Calculated properties

SrBiRuO₆ (space group P3̄1m) was studied in r2SCAN, where its mass density equals 6.10 g/cm3 and its atomisation energy per atom equals 4.57 eV atom⁻¹.

Within PBEsol+DMFT at 600 K with a fixed double counting, paramagnetic, FeCoIr2 (space group Pmma) (double counting: fixed, kelvin: 600) is found to have a DMFT gap in the paramagnetic phase of 0.0 eV, a correlation-induced mass enhancement calculated with DMFT of 2.6, a DMFT Sommerfeld coefficient C_el/T per formula unit of 35.9 mJ/(mol K²), a largest PM-state long-lived site magnetic moment along one axis calculated with DMFT of 1.9 μ_B and a largest unscreened (instantaneous) local moment along one axis within DMFT of 2.45 μ_B.

KW₂O₆ (space group P4/mmm) was studied in PBEsol, where its net spin moment equals 0.00 Bohr magnetons per atom.

K3TmO3 (space group C2/m) was studied in HSE06 (remark: 4f levels left out), where its calculated E_gap equals 3.73 eV.

KBe₂AlF₈ (space group C2/m) was studied in r2SCAN, where its modulus of rigidity equals 22 GPa and its modulus of elasticity in tension equals 53 GPa.

Ac₄BiO₄Br (space group Cmmm) was studied in r2SCANh, where its formation enthalpy equals -3.17 eV atom⁻¹.

Within r2SCAN+U, KCrTi₂O₆ (space group P2/m) is found to have a cell volume per atom of 13.6 Å³/atom.

Within r2SCAN+rVV10, CuCl2·2H2O (space group Pmna) is found to have a max. atomic moment of 0.68 μ_B, a spontaneous magnetization of 0.00 T and an energy by which FM order is favored over the best competing order of -1 meV per magnetic atom.